Relaxed structures from a DFT study of Co substituting for Al at the coincidence interface of Al-terminated θ-CuAl2(001) with Ta-terminated WC-type TaN(0001)

They can include metastable forms and reference structures, such as a clean host or a free molecule. Learned potentials proposed many of the starting structures, and made any amorphous part.

A periodic cell (Al61CoCu31N45Ta60, net moment 1.1 μB), relaxed in r2SCAN with the first 48 atoms held:
198
Lattice="6.0007 6.0007 0 -12.0015 6.0007 0 -0.9272 -0.064 23.9931" pbc="T T T"
Cu -1.676 2.666 0.045
Cu 0.016 4.354 0.049
Al -8.408 5.082 0.227
Al -3.831 6.52 0.214
Al -1 6.489 0.239
Al 1.745 6.916 0.224
Al -7.107 9.763 0.186
Al -3.812 3.678 0.258
Al -6.543 7.135 0.324
Al -4.467 9.224 0.326
Al 0.644 2.031 0.43
Al 2.367 4.183 0.426
Al 4.484 6.301 0.42
Al -0.233 8.9 1.346
N -9.531 5.256 20.32
N -7.523 7.259 20.347
N -5.535 9.249 20.348
N -1.137 2.862 20.418
N -3.934 3.651 20.368
N -6.737 4.447 20.389
N 0.883 4.844 20.41
N -1.928 5.659 20.368
N -12.331 6.046 20.366
N -4.745 6.469 20.356
N 2.879 6.842 20.411
N 0.071 7.654 20.395
N -10.321 8.055 20.365
N -2.721 8.462 20.39
N -8.333 10.058 20.376
Ta -4.314 2.047 21.843
Ta -5.137 4.861 21.806
Ta -7.973 5.676 21.791
Ta -0.339 6.023 21.839
Ta -10.721 6.429 21.774
Ta -3.154 6.846 21.805
Ta -8.712 8.436 21.81
Ta -3.969 9.682 21.793
Ta -6.727 10.421 21.815
Ta -1.525 1.22 21.89
Ta 0.488 3.234 21.888
Ta -2.366 4.076 21.852
Ta 2.478 5.23 21.939
Ta -5.948 7.657 21.87
Ta -1.124 8.832 21.93
Cu -6.841 4.748 23.86
Cu -3.059 8.53 23.858
Cu -11.805 5.641 23.961
Cu -9.945 7.494 23.956
Cu -5.753 10.87 1.939
Cu -2.832 2.017 1.962
Cu 0.648 5.497 2.018
Cu -8.19 8.452 1.96
Cu -5.317 5.317 2.068
Cu -2.551 8.085 2.108
Al -1.281 3.962 2.464
Al -9.645 6.362 2.53
Al -0.527 1.183 2.985
Al 1.53 3.237 3.075
Al -7.673 4.425 3.297
Al -3.278 6.091 3.334
Al -6.378 7.281 3.283
Al -4.453 9.206 3.304
Al -7.629 10.362 3.333
Al -4.551 3.194 3.356
Al 2.535 6.189 3.393
Al -0.471 7.256 3.415
Cu -2.402 2.324 4.303
Cu -8.486 8.145 4.302
Cu -5.41 11.309 4.267
Cu 0.479 5.2 4.435
Cu -5.485 5.263 4.455
Cu -2.475 8.245 4.52
Al -3.349 4.345 5.438
Al -6.434 9.226 5.442
Al 4.521 6.293 5.543
Al -10.518 7.309 5.475
Al -6.44 3.196 5.606
Al 2.575 4.291 5.587
Al 1.474 7.279 5.631
Al -0.374 3.236 5.67
Al -7.494 6.13 5.698
Al -4.479 7.311 5.697
Al -3.453 10.241 5.744
Al -1.496 6.23 5.755
Cu -2.47 2.377 6.7
Cu -8.449 8.212 6.688
Cu -5.48 11.341 6.671
Cu -5.273 5.229 6.832
Cu 0.571 5.27 6.943
Cu -2.467 8.279 7.021
Cu -5.094 8.953 7.496
Al 1.586 3.182 7.938
Al -7.49 10.231 7.896
Al -4.972 2.669 7.999
Al -7.287 4.338 7.966
Al -2.974 4.753 8.043
Al -9.392 6.216 7.954
Al 2.657 6.21 7.954
Al -0.518 1.227 8.091
Al -0.988 6.711 8.418
Al -6.348 7.053 8.354
Cu -0.683 3.836 8.556
Co -3.537 6.991 8.872
Cu -3.381 9.756 8.927
Cu -2.671 2.361 8.997
Cu -5.42 11.11 9.001
Cu -8.499 8.267 9.092
Cu -5.201 4.916 9.185
Al 0.735 4.834 10.739
Al -5.477 9.257 10.732
Al -1.182 2.871 10.84
Al -3.936 3.567 10.825
Al 3.673 4.059 10.777
Al -6.914 4.414 10.811
Al -2.048 5.657 10.756
Al 2.792 6.856 10.812
Al 0.018 7.65 10.826
Al -10.329 8.056 10.778
Al -2.734 8.382 10.831
Al -0.38 0.126 10.901
Al -9.594 5.292 10.853
Al -4.785 6.543 10.884
Al -7.491 7.178 10.902
Ta -1.553 1.25 13.119
Ta -4.359 2.034 13.111
Ta 0.46 3.244 13.086
Ta -2.352 4.059 13.096
Ta -5.149 4.839 13.119
Ta 2.45 5.242 13.082
Ta -7.94 5.642 13.11
Ta -0.355 6.039 13.11
Ta -10.729 6.449 13.117
Ta -3.139 6.84 13.148
Ta -5.941 7.667 13.108
Ta -8.736 8.453 13.133
Ta -1.143 8.834 13.109
Ta -3.939 9.642 13.128
Ta -6.733 10.447 13.102
N -1.149 2.857 14.576
N -3.953 3.652 14.577
N -6.749 4.45 14.582
N 0.855 4.851 14.568
N -9.546 5.258 14.581
N -1.945 5.654 14.591
N -12.35 6.059 14.576
N -4.752 6.452 14.584
N 2.847 6.85 14.579
N -7.544 7.257 14.582
N 0.046 7.648 14.585
N -10.347 8.065 14.581
N -2.743 8.453 14.59
N -5.547 9.263 14.585
N -8.353 10.066 14.574
Ta -1.542 1.252 16.026
Ta -4.341 2.048 16.026
Ta 0.458 3.253 16.022
Ta -2.34 4.048 16.024
Ta -5.14 4.848 16.021
Ta 2.459 5.252 16.023
Ta -7.939 5.652 16.018
Ta -0.338 6.047 16.027
Ta -10.743 6.456 16.016
Ta -3.139 6.848 16.028
Ta -5.94 7.652 16.02
Ta -8.741 8.456 16.018
Ta -1.138 8.848 16.029
Ta -3.939 9.653 16.019
Ta -6.743 10.457 16.017
N -1.14 2.853 17.487
N -3.938 3.649 17.481
N -6.739 4.448 17.477
N 0.863 4.852 17.489
N -9.54 5.255 17.464
N -1.936 5.65 17.483
N -12.346 6.058 17.473
N -4.74 6.453 17.475
N 2.861 6.852 17.489
N -7.539 7.256 17.468
N 0.062 7.651 17.487
N -10.344 8.061 17.473
N -2.734 8.453 17.479
N -5.541 9.256 17.468
N -8.344 10.06 17.476
Ta -4.333 2.047 18.945
Ta -2.332 4.049 18.94
Ta -5.134 4.848 18.928
Ta -7.931 5.649 18.913
Ta -0.329 6.05 18.944
Ta -10.736 6.455 18.911
Ta -3.13 6.852 18.929
Ta -5.932 7.652 18.922
Ta -8.733 8.455 18.922
Ta -3.93 9.65 18.915
Ta -6.735 10.453 18.922
Ta -1.534 1.253 18.952
Ta 0.466 3.252 18.95
Ta 2.468 5.251 18.954
Ta -1.131 8.85 18.951

A periodic cell (Al61CoCu31N45Ta60, net moment 0.3 μB), relaxed in r2SCAN with the first 48 atoms held:
198
Lattice="6.0007 6.0007 0 -12.0015 6.0007 0 -0.9272 -0.064 23.9931" pbc="T T T"
Cu -1.676 2.666 0.045
Cu 0.016 4.354 0.049
Al -8.408 5.082 0.227
Al -3.831 6.52 0.214
Al -1 6.489 0.239
Al 1.745 6.916 0.224
Al -7.107 9.763 0.186
Al -3.812 3.678 0.258
Al -6.543 7.135 0.324
Al -4.467 9.224 0.326
Al 0.644 2.031 0.43
Al 2.367 4.183 0.426
Al 4.484 6.301 0.42
Al -0.233 8.9 1.346
N -9.531 5.256 20.32
N -7.523 7.259 20.347
N -5.535 9.249 20.348
N -1.137 2.862 20.418
N -3.934 3.651 20.368
N -6.737 4.447 20.389
N 0.883 4.844 20.41
N -1.928 5.659 20.368
N -12.331 6.046 20.366
N -4.745 6.469 20.356
N 2.879 6.842 20.411
N 0.071 7.654 20.395
N -10.321 8.055 20.365
N -2.721 8.462 20.39
N -8.333 10.058 20.376
Ta -4.314 2.047 21.843
Ta -5.137 4.861 21.806
Ta -7.973 5.676 21.791
Ta -0.339 6.023 21.839
Ta -10.721 6.429 21.774
Ta -3.154 6.846 21.805
Ta -8.712 8.436 21.81
Ta -3.969 9.682 21.793
Ta -6.727 10.421 21.815
Ta -1.525 1.22 21.89
Ta 0.488 3.234 21.888
Ta -2.366 4.076 21.852
Ta 2.478 5.23 21.939
Ta -5.948 7.657 21.87
Ta -1.124 8.832 21.93
Cu -6.841 4.748 23.86
Cu -3.059 8.53 23.858
Cu -11.805 5.641 23.961
Cu -9.945 7.494 23.956
Cu -5.72 10.835 1.941
Cu -2.822 2.005 1.954
Cu 0.63 5.496 2.039
Cu -8.183 8.463 1.957
Cu -5.297 5.323 2.061
Cu -2.486 8.077 2.133
Al -1.298 3.971 2.436
Al -9.622 6.369 2.532
Al -0.492 1.186 2.965
Al 1.538 3.262 3.101
Al -4.5 3.226 3.339
Al -7.626 4.425 3.3
Al -3.206 6.07 3.307
Al -6.33 7.315 3.256
Al -4.363 9.231 3.322
Al -7.611 10.379 3.324
Al 2.545 6.186 3.371
Al -0.412 7.275 3.486
Cu -2.349 2.332 4.285
Cu -8.437 8.161 4.297
Cu -5.378 11.322 4.256
Cu -5.43 5.299 4.445
Cu 0.52 5.247 4.494
Cu -2.381 8.229 4.564
Al -3.271 4.376 5.43
Al -10.46 7.306 5.437
Al -6.412 9.271 5.436
Al 4.582 6.303 5.527
Al -6.309 3.248 5.599
Al -0.305 3.248 5.634
Al 2.62 4.321 5.617
Al 1.591 7.314 5.609
Al -4.437 7.397 5.588
Al -7.472 6.147 5.659
Al -3.389 10.219 5.784
Al -1.39 6.239 6.071
Cu -2.355 2.373 6.688
Cu -8.418 8.225 6.679
Cu -5.422 11.355 6.67
Cu -5.189 5.38 6.816
Cu 0.657 5.263 7.034
Cu -2.213 8.344 7.068
Cu -5.077 8.95 7.473
Al 1.575 3.099 7.878
Al -9.355 6.226 7.949
Al 2.757 6.158 7.915
Al -7.415 10.183 7.938
Al -7.195 4.408 7.963
Al -2.875 4.625 8.038
Al 0.465 7.97 7.993
Al -0.564 1.169 8.148
Al -6.519 7.104 8.258
Cu -0.667 3.685 8.536
Al -3.59 7.085 8.593
Co -1.106 6.274 8.681
Cu -3.325 9.761 8.908
Cu -2.881 2.32 8.953
Cu -5.359 11.113 9.002
Cu -8.549 8.29 9.111
Cu -5.137 4.973 9.151
Al 0.619 4.852 10.658
Al -0.105 7.579 10.727
Al 1.626 2.067 10.767
Al -1.265 2.812 10.818
Al -3.985 3.56 10.812
Al 3.623 4.069 10.784
Al -6.887 4.399 10.783
Al -9.578 5.292 10.847
Al -2.067 5.646 10.782
Al 2.77 6.828 10.811
Al -5.519 9.31 10.771
Al -0.397 0.099 10.899
Al -4.795 6.546 10.925
Al -7.49 7.185 10.889
Al -2.748 8.407 10.886
Ta -1.563 1.241 13.119
Ta -4.374 2.031 13.094
Ta 0.444 3.244 13.071
Ta -2.356 4.05 13.09
Ta -5.156 4.841 13.128
Ta 2.43 5.239 13.072
Ta -7.943 5.643 13.1
Ta -0.356 6.036 13.123
Ta -10.741 6.453 13.111
Ta -3.147 6.842 13.138
Ta -5.951 7.668 13.115
Ta -8.753 8.456 13.127
Ta -1.145 8.835 13.104
Ta -3.948 9.65 13.14
Ta -6.752 10.448 13.109
N -1.157 2.854 14.57
N -3.96 3.65 14.572
N -6.755 4.453 14.581
N 0.846 4.847 14.567
N -9.551 5.261 14.58
N -1.954 5.652 14.587
N -12.357 6.057 14.577
N -4.76 6.455 14.588
N 2.836 6.847 14.572
N -7.551 7.258 14.58
N 0.039 7.651 14.584
N -10.358 8.065 14.576
N -2.747 8.456 14.588
N -5.557 9.267 14.588
N -8.365 10.064 14.573
Ta -1.55 1.251 16.024
Ta -4.348 2.047 16.021
Ta 0.451 3.251 16.018
Ta -2.347 4.047 16.02
Ta -5.144 4.847 16.022
Ta 2.452 5.251 16.02
Ta -7.944 5.653 16.016
Ta -0.345 6.047 16.025
Ta -10.749 6.456 16.015
Ta -3.144 6.849 16.027
Ta -5.945 7.653 16.021
Ta -8.748 8.455 16.016
Ta -1.143 8.849 16.027
Ta -3.944 9.653 16.02
Ta -6.749 10.457 16.018
N -1.144 2.853 17.485
N -3.942 3.648 17.48
N -6.742 4.449 17.477
N 0.858 4.851 17.487
N -9.543 5.256 17.464
N -1.94 5.65 17.482
N -12.35 6.059 17.472
N -4.743 6.453 17.475
N 2.857 6.851 17.487
N -7.543 7.256 17.468
N 0.059 7.651 17.486
N -10.348 8.061 17.471
N -2.737 8.453 17.479
N -5.545 9.256 17.47
N -8.349 10.06 17.475
Ta -4.335 2.046 18.943
Ta 0.463 3.252 18.949
Ta -2.334 4.049 18.938
Ta -5.135 4.848 18.928
Ta -7.933 5.649 18.913
Ta -0.331 6.05 18.943
Ta -10.738 6.455 18.91
Ta -3.132 6.852 18.929
Ta -5.934 7.652 18.922
Ta -8.736 8.455 18.921
Ta -3.932 9.651 18.915
Ta -6.738 10.453 18.922
Ta -1.536 1.253 18.951
Ta 2.465 5.251 18.952
Ta -1.132 8.85 18.95

A periodic cell (Al61CoCu31N45Ta60, net moment 1.4 μB), relaxed in r2SCAN with the first 48 atoms held:
198
Lattice="6.0007 6.0007 0 -12.0015 6.0007 0 -0.9272 -0.064 23.9931" pbc="T T T"
Cu -1.676 2.666 0.045
Cu 0.016 4.354 0.049
Al -8.408 5.082 0.227
Al -3.831 6.52 0.214
Al -1 6.489 0.239
Al 1.745 6.916 0.224
Al -7.107 9.763 0.186
Al -3.812 3.678 0.258
Al -6.543 7.135 0.324
Al -4.467 9.224 0.326
Al 0.644 2.031 0.43
Al 2.367 4.183 0.426
Al 4.484 6.301 0.42
Al -0.233 8.9 1.346
N -9.531 5.256 20.32
N -7.523 7.259 20.347
N -5.535 9.249 20.348
N -1.137 2.862 20.418
N -3.934 3.651 20.368
N -6.737 4.447 20.389
N 0.883 4.844 20.41
N -1.928 5.659 20.368
N -12.331 6.046 20.366
N -4.745 6.469 20.356
N 2.879 6.842 20.411
N 0.071 7.654 20.395
N -10.321 8.055 20.365
N -2.721 8.462 20.39
N -8.333 10.058 20.376
Ta -4.314 2.047 21.843
Ta -5.137 4.861 21.806
Ta -7.973 5.676 21.791
Ta -0.339 6.023 21.839
Ta -10.721 6.429 21.774
Ta -3.154 6.846 21.805
Ta -8.712 8.436 21.81
Ta -3.969 9.682 21.793
Ta -6.727 10.421 21.815
Ta -1.525 1.22 21.89
Ta 0.488 3.234 21.888
Ta -2.366 4.076 21.852
Ta 2.478 5.23 21.939
Ta -5.948 7.657 21.87
Ta -1.124 8.832 21.93
Cu -6.841 4.748 23.86
Cu -3.059 8.53 23.858
Cu -11.805 5.641 23.961
Cu -9.945 7.494 23.956
Cu -8.228 8.461 1.947
Cu -5.791 10.901 1.939
Cu -2.861 2.032 1.963
Cu 0.605 5.526 2.013
Cu -5.365 5.343 2.066
Cu -2.601 8.107 2.107
Al -1.343 4 2.455
Al -9.69 6.362 2.535
Al -0.583 1.214 2.995
Al 1.457 3.251 3.044
Al -7.723 4.406 3.27
Al -3.298 6.07 3.317
Al -6.452 7.295 3.28
Al -4.514 9.233 3.291
Al -7.708 10.388 3.29
Al -4.597 3.213 3.356
Al 2.467 6.214 3.403
Al -0.527 7.286 3.43
Cu -2.48 2.329 4.319
Cu -8.596 8.145 4.271
Cu -5.508 11.317 4.274
Cu 0.398 5.205 4.417
Cu -5.559 5.278 4.442
Cu -2.549 8.249 4.523
Al -6.58 9.249 5.409
Al -3.44 4.352 5.452
Al 4.411 6.291 5.545
Al -10.624 7.304 5.472
Al -6.526 3.224 5.613
Al -0.464 3.234 5.648
Al 2.478 4.266 5.561
Al -7.651 6.11 5.617
Al 1.381 7.296 5.65
Al -4.614 7.365 5.596
Al -3.568 10.241 5.747
Al -1.574 6.227 5.757
Cu -2.556 2.372 6.712
Cu -8.584 8.189 6.673
Cu -5.613 11.351 6.686
Cu -5.394 5.261 6.811
Cu 0.508 5.25 6.899
Cu -2.53 8.266 7.027
Cu -5.246 8.992 7.426
Al -7.676 10.232 7.84
Al 1.479 3.164 7.939
Al -5.037 2.783 8.004
Al -7.383 4.361 7.998
Al -3.038 4.752 8.025
Al -9.571 6.227 7.987
Al 2.501 6.255 8.006
Al -0.624 1.232 8.122
Al -6.712 7.108 8.082
Al -0.953 6.675 8.395
Cu -0.754 3.926 8.6
Al -4.004 7.225 8.72
Cu -3.503 9.778 8.905
Cu -2.744 2.414 9.017
Cu -5.629 10.995 9.027
Cu -8.615 8.253 9.139
Cu -5.291 5.11 9.184
Al -5.396 9.134 10.745
Al -8.278 10.073 10.742
Al 1.639 2.069 10.801
Al -3.976 3.7 10.813
Al -6.863 4.399 10.84
Al 0.758 4.84 10.755
Al -9.591 5.318 10.835
Al -2.049 5.683 10.805
Al 2.78 6.872 10.817
Al -7.28 7.075 10.807
Al -0.005 7.639 10.816
Al -0.37 0.177 10.914
Al -1.202 2.886 10.853
Al -2.744 8.402 10.883
Co -4.589 6.674 11.08
Ta -1.545 1.25 13.126
Ta -4.35 2.056 13.102
Ta 0.479 3.245 13.094
Ta -2.33 4.059 13.121
Ta -5.133 4.857 13.121
Ta 2.474 5.24 13.076
Ta -7.932 5.646 13.106
Ta -0.334 6.042 13.122
Ta -10.715 6.448 13.118
Ta -5.926 7.658 13.12
Ta -8.708 8.443 13.104
Ta -1.125 8.844 13.118
Ta -3.921 9.643 13.139
Ta -6.707 10.438 13.093
Ta -3.108 6.838 13.162
N -1.136 2.857 14.583
N -3.942 3.659 14.586
N -6.736 4.458 14.587
N 0.873 4.85 14.57
N -9.535 5.257 14.587
N -1.927 5.651 14.61
N -12.338 6.057 14.575
N -4.734 6.455 14.584
N 2.857 6.852 14.577
N -7.533 7.253 14.582
N 0.064 7.651 14.591
N -10.329 8.065 14.573
N -2.73 8.455 14.603
N -5.532 9.26 14.589
N -8.336 10.058 14.562
Ta -1.532 1.251 16.027
Ta -4.331 2.049 16.027
Ta 0.47 3.252 16.023
Ta -2.329 4.047 16.032
Ta -5.129 4.848 16.025
Ta 2.471 5.252 16.02
Ta -7.93 5.652 16.018
Ta -0.325 6.048 16.033
Ta -10.733 6.456 16.016
Ta -3.126 6.849 16.038
Ta -5.93 7.652 16.021
Ta -8.73 8.455 16.012
Ta -1.127 8.85 16.033
Ta -3.929 9.653 16.023
Ta -6.733 10.456 16.013
N -1.131 2.852 17.49
N -3.931 3.649 17.485
N -6.732 4.45 17.48
N 0.872 4.852 17.489
N -9.533 5.256 17.466
N -1.927 5.65 17.488
N -12.339 6.057 17.472
N -4.734 6.454 17.479
N 2.869 6.851 17.489
N -7.533 7.256 17.468
N 0.071 7.652 17.49
N -10.335 8.061 17.471
N -2.726 8.455 17.484
N -5.534 9.256 17.47
N -8.336 10.059 17.473
Ta -4.329 2.046 18.945
Ta -2.328 4.049 18.942
Ta -5.13 4.848 18.93
Ta -7.927 5.649 18.914
Ta -0.324 6.05 18.946
Ta -10.732 6.455 18.91
Ta -3.127 6.852 18.932
Ta -5.929 7.652 18.922
Ta -8.73 8.455 18.92
Ta -3.926 9.651 18.916
Ta -6.732 10.453 18.922
Ta -1.53 1.252 18.952
Ta 0.47 3.252 18.951
Ta 2.472 5.251 18.953
Ta -1.126 8.85 18.953

A periodic cell (Al61CoCu31N45Ta60, net moment 1.5 μB), relaxed in r2SCAN with the first 48 atoms held:
198
Lattice="6.0007 6.0007 0 -12.0015 6.0007 0 -0.9272 -0.064 23.9931" pbc="T T T"
Cu -1.676 2.666 0.045
Cu 0.016 4.354 0.049
Al -8.408 5.082 0.227
Al -3.831 6.52 0.214
Al -1 6.489 0.239
Al 1.745 6.916 0.224
Al -7.107 9.763 0.186
Al -3.812 3.678 0.258
Al -6.543 7.135 0.324
Al -4.467 9.224 0.326
Al 0.644 2.031 0.43
Al 2.367 4.183 0.426
Al 4.484 6.301 0.42
Al -0.233 8.9 1.346
N -9.531 5.256 20.32
N -7.523 7.259 20.347
N -5.535 9.249 20.348
N -1.137 2.862 20.418
N -3.934 3.651 20.368
N -6.737 4.447 20.389
N 0.883 4.844 20.41
N -1.928 5.659 20.368
N -12.331 6.046 20.366
N -4.745 6.469 20.356
N 2.879 6.842 20.411
N 0.071 7.654 20.395
N -10.321 8.055 20.365
N -2.721 8.462 20.39
N -8.333 10.058 20.376
Ta -4.314 2.047 21.843
Ta -5.137 4.861 21.806
Ta -7.973 5.676 21.791
Ta -0.339 6.023 21.839
Ta -10.721 6.429 21.774
Ta -3.154 6.846 21.805
Ta -8.712 8.436 21.81
Ta -3.969 9.682 21.793
Ta -6.727 10.421 21.815
Ta -1.525 1.22 21.89
Ta 0.488 3.234 21.888
Ta -2.366 4.076 21.852
Ta 2.478 5.23 21.939
Ta -5.948 7.657 21.87
Ta -1.124 8.832 21.93
Cu -6.841 4.748 23.86
Cu -3.059 8.53 23.858
Cu -11.805 5.641 23.961
Cu -9.945 7.494 23.956
Cu -5.787 10.893 1.94
Cu -2.85 2.026 1.963
Cu 0.631 5.511 2.015
Cu -8.216 8.46 1.96
Cu -5.35 5.344 2.065
Cu -2.58 8.092 2.097
Al -1.33 3.998 2.453
Al -9.679 6.364 2.524
Al -0.564 1.207 2.991
Al 1.485 3.243 3.058
Al -7.69 4.43 3.267
Al -3.271 6.067 3.312
Al -6.421 7.302 3.288
Al -4.484 9.236 3.284
Al -7.667 10.366 3.333
Al -4.571 3.221 3.353
Al 2.502 6.2 3.401
Al -0.491 7.275 3.416
Cu -2.45 2.327 4.315
Cu -8.556 8.142 4.3
Cu -5.469 11.319 4.272
Cu 0.434 5.205 4.423
Cu -5.516 5.287 4.451
Cu -2.503 8.263 4.494
Al -3.395 4.359 5.45
Al 4.458 6.294 5.544
Al -10.592 7.311 5.49
Al -6.518 9.236 5.458
Al -6.465 3.23 5.592
Al 2.519 4.274 5.582
Al 1.422 7.289 5.638
Al -4.548 7.374 5.597
Al -0.437 3.242 5.658
Al -7.58 6.129 5.654
Al -1.537 6.241 5.749
Al -3.519 10.259 5.714
Cu -2.532 2.374 6.707
Cu -8.543 8.196 6.7
Cu -5.562 11.342 6.683
Cu -5.321 5.279 6.833
Cu 0.535 5.262 6.906
Cu -2.463 8.31 6.976
Cu -5.11 8.999 7.475
Al -7.353 4.38 7.931
Al -7.572 10.196 7.892
Al -5.023 2.707 8.027
Al 1.5 3.195 7.953
Al -9.508 6.195 7.977
Al 2.601 6.205 7.957
Al -0.558 1.226 8.105
Al -3.04 4.657 8.056
Al -6.617 7.141 8.166
Al -0.974 6.688 8.397
Cu -0.731 3.968 8.639
Al -3.808 7.204 8.656
Cu -2.68 2.338 9.007
Cu -5.503 11.011 9.02
Cu -8.618 8.249 9.137
Cu -3.358 9.735 9.07
Cu -5.313 5.038 9.216
Al -5.33 9.171 10.747
Al 1.626 2.092 10.815
Al -3.965 3.602 10.797
Al -7.184 4.246 10.754
Al 0.773 4.839 10.766
Al -9.648 5.406 10.846
Al -1.934 5.619 10.799
Al 2.777 6.854 10.82
Al -7.391 7.114 10.844
Al -0.045 7.659 10.815
Al -8.285 10.057 10.761
Al -0.378 0.149 10.901
Al -1.18 2.856 10.855
Co -2.553 8.021 10.928
Al -4.676 6.53 10.976
Ta -1.547 1.246 13.127
Ta -4.361 2.038 13.104
Ta 0.469 3.246 13.104
Ta -2.347 4.05 13.107
Ta -5.156 4.832 13.114
Ta 2.468 5.239 13.086
Ta -7.932 5.643 13.102
Ta -0.339 6.034 13.118
Ta -10.723 6.452 13.124
Ta -5.935 7.661 13.115
Ta -8.724 8.453 13.119
Ta -1.139 8.834 13.125
Ta -3.909 9.639 13.116
Ta -6.71 10.443 13.095
Ta -3.127 6.832 13.156
N -1.144 2.856 14.584
N -3.954 3.652 14.58
N -6.749 4.453 14.587
N 0.865 4.851 14.576
N -9.537 5.254 14.578
N -1.934 5.649 14.599
N -12.343 6.056 14.579
N -4.75 6.448 14.589
N 2.853 6.848 14.581
N -7.538 7.259 14.582
N 0.053 7.647 14.592
N -10.336 8.066 14.582
N -2.737 8.445 14.588
N -5.527 9.262 14.579
N -8.339 10.059 14.569
Ta -1.537 1.25 16.029
Ta -4.337 2.046 16.027
Ta 0.465 3.251 16.027
Ta -2.336 4.046 16.028
Ta -5.137 4.846 16.023
Ta 2.466 5.251 16.024
Ta -7.934 5.652 16.016
Ta -0.332 6.045 16.031
Ta -10.736 6.455 16.018
Ta -3.135 6.845 16.033
Ta -5.934 7.652 16.019
Ta -8.733 8.455 16.017
Ta -1.133 8.847 16.031
Ta -3.933 9.652 16.016
Ta -6.734 10.455 16.014
N -1.136 2.852 17.49
N -3.936 3.648 17.483
N -6.736 4.448 17.479
N 0.868 4.851 17.491
N -9.536 5.254 17.464
N -1.932 5.649 17.486
N -12.341 6.057 17.473
N -4.738 6.452 17.477
N 2.865 6.851 17.491
N -7.535 7.255 17.468
N 0.066 7.65 17.489
N -10.338 8.06 17.473
N -2.731 8.453 17.48
N -5.537 9.255 17.468
N -8.338 10.059 17.475
Ta -4.331 2.046 18.945
Ta -2.33 4.048 18.941
Ta -5.132 4.848 18.929
Ta -7.929 5.649 18.913
Ta -0.327 6.05 18.946
Ta -10.734 6.454 18.911
Ta -3.129 6.851 18.93
Ta -5.931 7.652 18.922
Ta -8.731 8.454 18.921
Ta -3.928 9.65 18.914
Ta -6.733 10.453 18.922
Ta -1.532 1.252 18.953
Ta 0.468 3.251 18.952
Ta 2.47 5.251 18.954
Ta -1.129 8.849 18.952
